Compound  System  Functional  Remark  Shortest Si–Co bond length [Å]  Maximum bond distance r_max(Si–Co) [Å]  Smallest bonded Si–Si distance [Å]  Maximum Si–Si bond length [Å]  Silicon–chlorine bond distance to the adsorbate [Å]  Silicon–molybdenum bond distance to the adsorbate [Å]
(111)-oriented CoSi2 with a bare surface ending in the atomic planes Si, Co, Si  surface Si atom (bonded to 3 Co and 2 Si, and to Cl and Mo of the adsorbate; 0.1 Å above the adsorbate-free surface's top heavy atom) beside reacted MoCl5 (split into Cl3Mo (on Co and Si), Cl (on Co and Si) and Cl (on Si)), adsorbate coverage of 0.91 per nm²  r2SCAN+rVV10  other products may be lower  2.19  2.39  2.57  2.58  2.20  2.41